DFT results

HSE06 with spin–orbit coupling run on Bi2Pb2Se5 [P-3m1], mobile holes (h⁺) finished: thermopower at 300 K for a doping level of 1e+18 cm⁻³ = 369 μV/K, thermopower at 300 K for a doping level of 1e+19 cm⁻³ = 216 μV/K, thermopower at 300 K for a doping level of 1e+20 cm⁻³ = 154 μV/K, thermopower at 300 K for a doping level of 1e+21 cm⁻³ = 57 μV/K